delafossite LaCuO2, substitutional P on the O site, 1 out of 16
functional: PBE
lattice constant a: 3.874 Å
lattice parameter c: 17.03 Å
average distance from the dopant site to its nearest neighbor: 2.122 Å
lattice volume change on a per-atom basis: 0.759 %